Simulation summary

tetragonal V$_4$AgS$_8$ (space group No. 119), (001) slab, 4.8 Å thick film
functional: DFT (PBEsol)
work function Φ: 5.31 eV

rhombohedral Au$_6$Zn$_8$Ga (space group No. 148), (0001) slab, 10.7 Å thick film
functional: r2SCAN meta-GGA
work function Φ: 4.33 eV

orthorhombic NiAl$_2$ (space group No. 71), (100) slab, 7.8 Å thick film
functional: r2SCAN meta-GGA
work function Φ: 4.64 eV

tetragonal NbW$_5$Mo$_4$ (space group No. 123), (110) slab, 4.5 Å thick film
functional: r²SCAN+SOC
work function Φ: 4.59 eV